| compound | case | functional | remark | shortest Al–N bond length [Å] | length of the longest aluminum–nitrogen bond [Å] | distance from surface Al to the bonded C atom of the adsorbate [Å] |
|---|---|---|---|---|---|---|
| AlN(0001) with 3/4 ML of F (1 ML = one per top-layer Al atom) | surface Al atom (bonded to 3 N, and to C of the adsorbate; 1.8 Å below the adsorbate-free surface's top heavy atom) beside reacted GaMe3 (split into C2H6Ga (on Al and F) and CH3 (on Al)), adsorbed at an areal density of 1.00/nm² | r2SCAN+rVV10 | the slab has an unscreened polarization field; other products may be lower | 1.85 | 1.87 | 2.35 |